| formula | case | theory | remark | result |
|---|---|---|---|---|
| N on O's site near the interface of Al2O3 on GaN(0001) | 4.6 Å into the amorphous Al2O3 from interface 2, the N face, (000-1), of GaN against Al2O3, at a site bonded to 3 Al | DFT-HSE06 | one site in one model | net spin moment of the cell at charge 0 1 Bohr magnetons; nearest-neighbor distance of the N atom, to Al, charge state 0 1.866 Å; intrinsic atomic orbital charge, N atom, q = 0 -0.75 e; largest Hirshfeld atomic magnetic moment, on N, in charge state 0 0.76 Bohr magnetons |
| V_In near the In0.5Ga0.5As/InP(001) interface, with the In0.5Ga0.5As pseudomorphic | in In0.5Ga0.5As, 2.2 Å from interface 1, bonded to 4 As atoms | DFT-HSE06 | one site in one model | net spin moment of the cell at charge -3 0.00 Bohr magnetons; R_min(As-As) across the vacancy (charge -3) 3.53 Å |
| oxygen-vacancy–sulfur complex near the interface of an amorphous HfO2 film on amorphous InGaZnO4 | at a depth of 5.7 Å in amorphous HfO2 from interface 1 | DFT-HSE06 | one site in one model; the defect moves or rebonds away from this site | net spin moment of the cell at charge +1 1 Bohr magnetons; nearest-neighbor distance of the S atom, to Hf, charge state +1 2.510 Å; intrinsic atomic orbital charge, S atom, q = +1 -0.30 e; largest Hirshfeld atomic magnetic moment, on S, in charge state +1 0.50 Bohr magnetons |
| near-interface Si vacancy in Si4O5N2/Si(001) | Si side of interface 1, 2.1 Å in, site bound to 4 Si | DFT-HSE06 | one site in one model | net spin moment of the cell at charge +1 1 Bohr magnetons; R_min(Si-Si) across the vacancy (charge +1) 2.51 Å; largest Hirshfeld atomic magnetic moment, on Si, in charge state +1 0.50 Bohr magnetons |
| Se (one atom) on suspended Stone-Wales-defective graphene | at its landing site | HSE06-D3(BJ) on r²SCAN+rVV10 geometries | bonds of the sheet break open; new bonds form within the sheet; the atom heals the defect | total magnetization 2 Bohr magnetons |
| N on O's site with added F near the interface of amorphous Al2O3 on amorphous InGaZnO4 | 0.2 Å into the amorphous InGaZnO4 from interface 1 | DFT-HSE06 | one site in one model; its depth differs with its charge | net spin moment of the cell at charge +5 1 Bohr magnetons; largest Hirshfeld atomic magnetic moment, on N, in charge state +5 0.42 Bohr magnetons |
| substitutional N on an O site near the amorphous Al2O3/amorphous InGa3Zn2O8 interface | 0.7 Å from interface 1 in a-Al2O3, coordinated by 3 Al | DFT-HSE06 | one site in one model | net spin moment of the cell at charge +2 1 Bohr magnetons; nearest-neighbor distance of the N atom, to O, charge state +2 1.374 Å; intrinsic atomic orbital charge, N atom, q = +2 -0.28 e; largest Hirshfeld atomic magnetic moment, on N, in charge state +2 0.62 Bohr magnetons |
| near-interface O vacancy in SiO2/Si(110) | 5.1 Å from interface 1 in a-SiO2, coordinated by 2 Si | DFT-HSE06 | one site in one model | net spin moment of the cell at charge 0 0.00 Bohr magnetons; R_min(Si-Si) across the vacancy (charge 0) 2.39 Å |
| Si vacancy decorated with 4 H atoms near the interface of Si3N4 on Si(001) | distance from interface 1 into the Si: 3.8 Å | DFT-HSE06 | one site in one model | net spin moment of the cell at charge +1 1 Bohr magnetons; largest Hirshfeld atomic magnetic moment, on Si, in charge state +1 0.49 Bohr magnetons |
| adjacent Nb-on-Mo and O-on-Se substitution pair in suspended monolayer 2H-MoSe2 | - | DFT-HSE06 | such sites, shapes and spins missed their lab check | total spin moment, charge state +1 0.0 Bohr magnetons; nearest-neighbour Nb–O distance in charge state +1 1.96 Å; net Bader charge of Nb in the +1 charge state 1.72 e; nearest-neighbour O–Nb distance in charge state +1 1.96 Å; net Bader charge of O in the +1 charge state -1.14 e; total spin moment, charge state 0 1 Bohr magnetons |
| WS2 (2H, freestanding monolayer, 2% biaxial tension) with P in place of one S atom | - | DFT-HSE06 | such sites, shapes and spins missed their lab check | total spin moment, charge state -1 0.0 Bohr magnetons; nearest-neighbour P–W distance in charge state -1 2.45 Å; net Bader charge of P in the -1 charge state -0.57 e |
| In-site vacancy near the interface of Al2O3 atop In-terminated InP(001) | d = 6.5 Å from interface 1 on the InP side, upper InP (001) face with cation termination contacting Al2O3, 4×P coordination | DFT-HSE06 | one site in one model | net spin moment of the cell at charge -3 0.00 Bohr magnetons; R_min(P-P) across the vacancy (charge -3) 3.59 Å |
| single molybdenum atom adsorbed on a suspended MoSi2N4 monolayer | - | DFT-HSE06 | such sites, shapes and spins missed their lab check | total spin moment, charge state +1 5 Bohr magnetons; total spin moment, charge state 0 6 Bohr magnetons |
| Si dangling bond with C, C, N back bonds plus an extra S, near the interface of nitrided SiO2 and 4H-SiC(11-20) | distance 0.7 Å from interface 2 into 4H-SiC | DFT-HSE06 | one site in one model | net spin moment of the cell at charge 0 1 Bohr magnetons; nearest-neighbor distance of the S atom, to Si, charge state 0 2.076 Å; intrinsic atomic orbital charge, S atom, q = 0 -0.17 e; largest Hirshfeld atomic magnetic moment, on S, in charge state 0 0.74 Bohr magnetons |
| O vacancy near the interface of Hf0.5Zr0.5O2/SiO2 on Si(001) | 2.7 Å into the amorphous SiO2 from interface 2, the first interface of SiO2 with Hf0.5Zr0.5O2, at a site bonded to 2 Si | DFT-HSE06 | one site in one model | net spin moment of the cell at charge +2 0.00 Bohr magnetons; R_min(Si-Si) across the vacancy (charge +2) 4.67 Å |
| O vacancy next to 2 substitutional Y on 2 Hf sites near the amorphous SiO2/monoclinic HfO2(001) interface | located in the monoclinic-phase HfO2, 0.2 Å off interface #1 | DFT-HSE06 | one site in one model | net spin moment of the cell at charge -1 1 Bohr magnetons; largest Hirshfeld atomic magnetic moment, on Si, in charge state -1 0.54 Bohr magnetons |
| interstitial O near the interface of HfO2 on Si(001) | 0.9 Å into the Si from interface 2, the lower (001) face of Si against HfO2, bonded to 2 Si at charge 0, bonded to 2 Si at charge -2 | DFT-HSE06 | one site in one model | net spin moment of the cell at charge 0 0.00 Bohr magnetons; nearest-neighbor distance of the O atom, to Si, charge state 0 1.614 Å; intrinsic atomic orbital charge, O atom, q = 0 -0.92 e |
| an O vacancy near the interface of orthorhombic Hf0.5Zr0.5O2(100) on amorphous Al2O3 | 1.9 Å into the amorphous Al2O3 from interface 2, at a site bonded to 3 Al | DFT-HSE06 | one site in one model | net spin moment of the cell at charge +2 0.00 Bohr magnetons; R_min(Al-Al) across the vacancy (charge +2) 4.25 Å |
| interstitial H near the interface of Al2O3 on Si(001) | 0.8 Å into the Si from interface 1, the upper (001) face of Si against Al2O3, bonded to 1 O at charge +1, bonded to 1 Si at charge -1 | DFT-HSE06 | one site in one model; its rebonding leaves an atom further out short of a bond | net spin moment of the cell at charge -1 0.00 Bohr magnetons; nearest-neighbor distance of the H atom, to Si, charge state -1 1.563 Å; intrinsic atomic orbital charge, H atom, q = -1 -0.17 e |
| one F atom on unsupported monolayer graphene containing a six-atom ring vacancy with substitutional O at its 6 edge sites | at the transition state for permeation | RPBE-D3(0) on r²SCAN+rVV10 geometries | an electronic state is unsure; the spin state depends on the k-mesh | total magnetization 0.54 Bohr magnetons |
| interstitial Sb in 42% H a-SiC:H | charge 0 e, most stable site in each amorphous cell, cell-averaged | DFT-r2SCAN | the glass is a bond-switching model | total magnetisation 1 Bohr magnetons |
| one Si atom on free-standing h-BN monolayer with a V4 pore (one N plus three neighbours removed) whose 6 rim atoms each bond one H | at its landing site | HSE06-D3(BJ) on r²SCAN+rVV10 geometries | - | total magnetization 2 Bohr magnetons; theoretical Eg at Γ (74-atom periodic sheet) 2.48 eV |
| unsaturated bond on a Si atom bonded to three N atoms, close to the interface of Si3N4 on GaN(1-100) | at a depth of 4.5 Å in amorphous Si3N4 from interface 1 | DFT-HSE06 | one site in one model | net spin moment of the cell at charge -1 0.00 Bohr magnetons; nearest-neighbor distance of the Si atom, to N, charge state -1 1.762 Å; intrinsic atomic orbital charge, Si atom, q = -1 0.66 e |
| H interstitial near the SiO2/GaN(1-100) interface | depth of 3.5 Å in amorphous SiO2 from interface 2, 1 O neighbor(s) in charge state +1, 1 Si neighbor(s) in charge state -1 | DFT-HSE06 | one site in one model; its depth differs with its charge | net spin moment of the cell at charge +1 0.00 Bohr magnetons; nearest-neighbor distance of the H atom, to O, charge state +1 0.969 Å; intrinsic atomic orbital charge, H atom, q = +1 0.44 e |